trigonal AuCuSb2 (gold copper antimonide) (P-3m1), (10-10)-oriented surface, thickness t = 15.1 Å | GGA-PBE | surface energy γ: 0.4 J m-2
InCl, (001) film, about 9 Å thick, with Au for the outermost In | LDA | theoretical minimum vertical band gap: 2.835 eV